Calculated properties

Sn in P2₁/m / DFT-PBEsol / wavenumber of the lowest-lying optical phonon at the Brillouin zone centre (negative if imaginary) 10.29 cm⁻¹
LaCuAs in P6̄m2 / DFT-PBEsol / wavenumber of the lowest-lying optical phonon at the Brillouin zone centre (negative if imaginary) 97.03 cm⁻¹ / phonon-limited in-plane resistivity ρab at 300 K 66.30 uOhm cm / c-axis ρe-ph at 300 K 105.7 uOhm cm / electron-phonon coupling strength λ 0.707 / 300 K electron mean free path 2.281 nm